Computed values

formula, symmetry, functional, remark, heat of formation [eV per atom], observed
Ba2Sr3Pd, "Immm, no. 71", r²SCAN+SOC, -, -0.23, -
KLiCdO2, P3m1, WC, doubtful: it includes the strain energy of another functional's geometry, -1.34, -
K3Ag3Sb2, R-3m, PBEsol, -, -0.31, -
KBO2, "I-42d, no. 122", RPA@r²SCAN, -, -2.29, "KBO2 (phase not stated): formation enthalpy -995 kJ/mol (single crystal, 298.15 K, extrapolated from K2O-B2O3 mixtures of lower K2O content, solution calorimetry)"
ScFBrI, "R3m, no. 160", rVV10, -, -2.44, -
Zr2PtAu, "P4/mmm, no. 123", PET-MAD-S 1.6 (machine-learned potential), doubtful: it relaxed to a cell whose proportions differ from the given one's by over 8%, -0.74, -
Y5Pb2O12, "C2/m, no. 12", HSE06, -, -2.56, -
CuSn2, "Pnnm, no. 58", HSE06, doubtful: it includes the strain energy of another functional's geometry, 0.13, -
In4GaAs4Sb, "R3m, no. 160", LDA, -, -0.16, -
Ta2SiC, "R-3m, no. 166", HSE06, -, -0.44, -
BaHgSn, "P-6m2, no. 187", LDA, -, -0.66, -
CdIn2SiAs3P, Cm, PBEsol, -, -0.16, -